rhombohedral GeMg2O6Sn in #146 | MACE-MPA-0 (machine-learned potential) | bulk modulus: 150 GPa